Computed values

Task: estimate the ωB97M-V/SMD//B3LYP-D4 with no outer waters result for [Ce(HO₂)₂(H₂O)₅]²⁺ in aqueous solution (distorted tricapped trigonal prismatic, singlet, ligand bound by 2 O and 2 OH, protonated at coordinated O ×2; ligand, in any protonation state: peroxide).
Answer: Wiberg bond order from Ce to the ligand's O 0.94, Wiberg bond order from Ce to the ligand's OH 0.35, lowest Wiberg bond order from Ce to water 0.33 and highest Wiberg bond order from Ce to water 0.38